tetragonal Rh₂WO₆ (P4₂/mnm), (211)-oriented surface by r2SCAN meta-GGA → work function 5.6 eV
tetragonal YCo₉Si₄ (I4/mcm), (001)-oriented surface by r2SCAN meta-GGA → work function 3.7 eV